When KLi3Au2 in P4/nmm is calculated with r²SCAN, the solar absorptance α_s (flat surface) is 27 %, the LSPR quality factor −ε′/ε″ (λ = 555 nm) is 1.91, the optical reflectivity at a wavelength of 555 nm is 73 %, the light transmittance τ_v of a layer of thickness 10 nm under daylight illumination is 57 % and the ΔR between polarizations at 555 nm is 25 points.